Calculations on the (10-10) surface of Sc2RuAl3 intermetallic (space group P63/mmc) (13.7 Å film) with mBEEF yield a calculated band gap of 0.00 eV.
With HISS, we obtain for the (11-20) surface of hafnium niobium aluminum carbide Hf3NbAl2C2 (space group P3m1) (4.8 Å film) a calculated band gap of 0.00 eV.
Calculations on the (010) surface of Mg2PtPd3 (space group Cmmm) (18.2 Å film) with HSEsol yield a calculated band gap of 0.00 eV.
Calculations on the (11-20) surface of platinum nickel silicide PtNi2Si4 (space group R-3m) (9.2 Å film) with hybrid DFT (HSE06) yield a calculated band gap of 0.00 eV.
Calculations on a slab model of the (100) surface of barium platinum silicide BaPt4Si4 (about 13 Å thick (on the ordered crystal's own axes), with Ir for the outermost Pt) with DFT (r2SCAN) yield a calculated band gap of 0.00 eV.
With hybrid DFT (HSE06), we obtain for the (0001) surface of Ti4Al3 (space group P63/m) (11.2 Å film) a calculated band gap of 0.00 eV.
With HSEsol+SOC, we obtain for the indium bismuth telluride In2BiTe (space group Cmcm) a calculated band gap of 0.00 eV.
With GW (G0W0@r2SCAN), we obtain for the (010) surface of ZnInNO (space group Pmc21) (5.8 Å film) (remark: doubtful: the cells may differ in a second way, such as a distortion that only some of them made, so their differences needn't come from the stated change) a calculated band gap of 2.42 eV.
With DFT (r2SCAN), we obtain for RuIr2 (space group Immm) a calculated band gap of 0.00 eV.
Calculations on a 2D slab of platinum vanadium selenide PtV2Se6 (space group C2/m) (1 layer) with HISS yield a calculated band gap of 0.00 eV.
Calculations on the (11-20) surface of HfTaSi2C4 (space group P3m1) (8.1 Å film) with hybrid DFT (HSE06) yield a calculated band gap of 0.00 eV.
With hybrid DFT (HSE06), we obtain for the (111) surface of pyrite-type RhO2 (8.3 Å film) a calculated band gap of 0.00 eV.